| compound | symmetry | method | result |
|---|---|---|---|
| YBiCr2O8 | F222 | r2SCAN+U fit to orders | magnon bandwidth by the fit to orders 77 meV; Curie-Weiss temperature by the fit to orders 80 K; spin-wave stiffness by the fit to orders 159 meV Å² |
| Tl2NiMnCl6 | P4/mmm | r2SCAN+U+rVV10 fit to orders | magnon bandwidth by the fit to orders 126 meV; Curie-Weiss temperature by the fit to orders -282 K; magnon speed by the fit to orders 15.8 km/s |